DFT results

At the SevenNet-l3i5 (machine-learned potential) level, Ba2InNbO6 in P4/mmm shows a lowest zone-center optical phonon frequency (negative if imaginary) of -220.8 1/cm.

According to DFT-LDA, alpha-Ti in P6_3/mmc has a lowest zone-center optical phonon frequency (negative if imaginary) of 116.2 1/cm.

According to GGA-PBE, Pb6SnSe7 in I4/mmm has a lowest zone-center optical phonon frequency (negative if imaginary) of -51.00 1/cm.

According to MACE-MPA-0 (machine-learned potential), AgMo in P4/nmm has a lowest zone-center optical phonon frequency (negative if imaginary) of -34.28 1/cm.

According to GGA-PBEsol, PdNa2C2 in P-3m1 ((0001) in-plane biaxial strain of -1.2%) has a lowest zone-center optical phonon frequency (negative if imaginary) of 89.97 1/cm.

At the WC level, ordered SnS0.5Se0.5 in P4/mmm shows a lowest zone-center optical phonon frequency (negative if imaginary) of -55.67 1/cm.

According to MACE-MPA-0 (machine-learned potential), ordered Sn0.2Ge0.8Te in I4/mmm has a lowest zone-center optical phonon frequency (negative if imaginary) of -74.37 1/cm.

At the MACE-MPA-0 (machine-learned potential) level, NbTiSr2O6 in P4/mmm shows a lowest zone-center optical phonon frequency (negative if imaginary) of 72.75 1/cm.

At the DFT-LDA level, a freestanding sheet of SnSb2Te4 (biaxial strain ε∥ = +1.6%) shows a lowest zone-center optical phonon frequency (negative if imaginary) of 33.47 1/cm.

According to GGA-PBE, TiSnPb2O6 in P4/mmm has a lowest zone-center optical phonon frequency (negative if imaginary) of -212.2 1/cm.

At the SevenNet-0 (machine-learned potential) level, ScYN2 in C2/m shows a lowest zone-center optical phonon frequency (negative if imaginary) of 143.3 1/cm.

At the MACE-MPA-0 (machine-learned potential) level, Co2PdPtSi4 in Pm shows a lowest zone-center optical phonon frequency (negative if imaginary) of 83.78 1/cm.

According to GGA-PBE, AgP2 in P21/c has a lowest zone-center optical phonon frequency (negative if imaginary) of 50.78 1/cm.

At the PET-OMat-S (machine-learned potential) level, Al2Au2Th in P4/nmm shows a lowest zone-center optical phonon frequency (negative if imaginary) of 57.91 1/cm.

At the MACE-MPA-0 (machine-learned potential) level, VZrCN in P4/mmm shows a lowest zone-center optical phonon frequency (negative if imaginary) of 129.0 1/cm.

At the PET-MAD-S 1.6 (machine-learned potential) level, ZrHfCN in P4/mmm (under 3 GPa) shows a lowest zone-center optical phonon frequency (negative if imaginary) of 167.4 1/cm.

According to GGA-PBE, TiO2 in I4_1/amd (in the HfO2 lattice) has a lowest zone-center optical phonon frequency (negative if imaginary) of -296.2 1/cm, a one-third of the trace of the high-frequency dielectric tensor of 7.204 and a directionally averaged long-wavelength refractive index of 2.684. Measurements on unstrained TiO2 (phase not stated) find a refractive index of 2.853 (single crystal, at 435.8 nm, 298 K). Measurements on unstrained TiO2 (rutile, P42/mnm) find an electronic permittivity of 7.33 (low temperature).

According to PET-OMat-S (machine-learned potential), Sn2Cu3Mn3 in P4mm has a lowest zone-center optical phonon frequency (negative if imaginary) of 94.43 1/cm.

According to SevenNet-0 (machine-learned potential), Zn8S2Se3Te3 in Pmm2 has a lowest zone-center optical phonon frequency (negative if imaginary) of -102.3 1/cm.

At the PET-MAD-S 1.6 (machine-learned potential) level, InNaS2 in I-42d shows a lowest zone-center optical phonon frequency (negative if imaginary) of 84.82 1/cm.

At the GGA-PBEsol level, ZrSrO3 in Pm-3m (under 20 GPa) shows a lowest zone-center optical phonon frequency (negative if imaginary) of -105.5 1/cm.

According to GGA-PBEsol, TaAs in I4_1md ((001) in-plane biaxial strain of -0.8%) has a lowest zone-center optical phonon frequency (negative if imaginary) of 126.2 1/cm.

At the GGA-PBEsol level, cubic perovskite CaTlF3 (in the CsCaF3 lattice) shows a lowest zone-center optical phonon frequency (negative if imaginary) of -60.80 1/cm.

At the rVV10 level, GeCr2SiS6 in R3 (remark: not the ground state) shows a lowest zone-center optical phonon frequency (negative if imaginary) of 125.2 1/cm.